CuKO (I4/mmm), biaxially strained by -3% in the (001) plane by HSE06 hybrid DFT -> lowest Γ-point phonon frequency excluding acoustic modes (imaginary reported as negative) 56.27 cm⁻¹
CaF$_6$Pd (Fm$\bar{3}$m), biaxially strained by +1% in the (111) plane by r2SCAN meta-GGA -> lowest Γ-point phonon frequency excluding acoustic modes (imaginary reported as negative) -49.37 cm⁻¹, average electronic part of the relative permittivity 2.247, mean long-wavelength refractive index 1.499, birefringence (n$_e$ − n$_o$) -0.005
Al$_3$PdSc$_2$ (R$\bar{3}$m) by r2SCAN meta-GGA -> lowest Γ-point phonon frequency excluding acoustic modes (imaginary reported as negative) 127.7 cm⁻¹
MoO$_6$W (R3m), under 6 GPa by MACE-MPA-0 (machine-learned potential) -> lowest Γ-point phonon frequency excluding acoustic modes (imaginary reported as negative) -96.58 cm⁻¹
Hf$_2$PTi$_2$ (P$\bar{3}$m1) by DFT (PBEsol) -> lowest Γ-point phonon frequency excluding acoustic modes (imaginary reported as negative) 86.37 cm⁻¹
Sr2K2NiO2Te2 (I4/mmm) by r2SCAN meta-GGA (remark: not the ground state) -> lowest Γ-point phonon frequency excluding acoustic modes (imaginary reported as negative) 12.61 cm⁻¹
CdMgS$_5$Zn$_3$ (R3m), biaxially strained by -2% in the (0001) plane by r2SCAN meta-GGA -> lowest Γ-point phonon frequency excluding acoustic modes (imaginary reported as negative) 32.77 cm⁻¹, average electronic part of the relative permittivity 5.096, mean long-wavelength refractive index 2.257, birefringence (n$_e$ − n$_o$) 0.024
Bi$_2$CaO$_6$ (P$\bar{3}$1m) by MACE-MPA-0 (machine-learned potential) -> lowest Γ-point phonon frequency excluding acoustic modes (imaginary reported as negative) 67.99 cm⁻¹